Simulation summary

HSE06 gives intermetallic CoPdMnNi [C2/m] a calculated bandgap energy of 0.00 eV.
r2SCAN+D3(BJ) predicts that phosphorus on the selenium site (site 3 of 3) in Cl6ISe6W [P-1] (1 in 12) has an a-axis length of 6.786 Å, a unit cell dimension b of 7.393 Å, a unit cell dimension c of 8.043 Å, a ⟨d⟩ from the doped site to its 2 NNs of 2.259 Å and a ΔV_atom/V_atom of 1.858 %.
PBEsol predicts that the Ag2CdSeSiTe3(010) surface [Cm] (17.5 Å film) has a surface energy σ of 0.38 J/m2.
PBEsol+DMFT gives intermetallic Zr2RuZn [P4/mmm] a largest screened d-shell local moment in the paramagnetic phase of 0.084 Bohr magnetons, a highest instantaneous on-site magnetic moment of the d electrons of 1.483 Bohr magnetons and a mass enhancement factor of 1.057.
r²SCAN predicts that nickel on the platinum site in fluorite-type PtSn2 (1 in 8) has a substitutional energy of 1.02 eV.
PBEsol predicts that the intermetallic MgPt2Al(110) surface [P4/mmm] (10.2 Å film) has a workfunction of 4.51 eV.
r²SCAN gives intermetallic PdRu6 [C2/m] a density of electronic states g(E) within roughly 0.4 eV on either side of the Fermi level of 1.069 states/eV per atom.
PBEsol gives a neutral Hf-on-Rh antisite in HfZr2Rh2NiAl3 [Cm] (27-atom cell) a density of electronic states g(E) within roughly 0.4 eV on either side of the Fermi level of 0.570 states/eV per atom.
PBEsol gives the intermetallic BaLa4(101) surface [I4/mmm] (11.0 Å film) a density of electronic states g(E) within roughly 0.2 eV on either side of the Fermi level of 1.629 states/eV per atom.
MEAM (force field) predicts that intermetallic Fe3Co2Ni3 [P3m1] has a G_VRH of 74.49 GPa, a VRH-averaged elastic modulus E of 198.5 GPa, a single-crystal elastic constant C11 of 305.5 GPa, a single-crystal elastic constant C12 of 152.8 GPa, a single-crystal elastic constant C13 of 130.2 GPa and a single-crystal elastic constant C33 of 337.4 GPa.
r²SCAN predicts that the intermetallic La3RhPt2Sn3(10-10) surface [P-62m] (6.6 Å film) has a density of electronic states g(E) within roughly 0.2 eV on either side of the Fermi level of 0.524 states/eV per atom.
r²SCAN gives intermetallic W2Rh3Zn [P4/mmm] a density of electronic states g(E) within roughly 0.4 eV on either side of the Fermi level of 0.535 states/eV per atom.
PET-OMat-S (machine-learned potential) predicts that the (010) surface of Ba2ThAg2Se5 (barium thorium silver selenide) [C2/m] (8.7 Å film) has a surface energy σ of 0.47 J/m2.
rVV10 gives a two-dimensional structure of Hf3V2S10 (hafnium vanadium sulfide) [C2/m] (1 layer) an energy of cleavage of 0.40 J/m2.
r²SCAN predicts that strontium on the yttrium site in B2Ba2ClO6Y [P21/m] (1 in 4) has a substitutional energy of 4.56 eV.
PBEsol predicts that silver on the zinc site (site 2 of 3) in intermetallic Ca5Zn3 [Fmmm] (1 in 12) has a substitutional energy of -0.25 eV.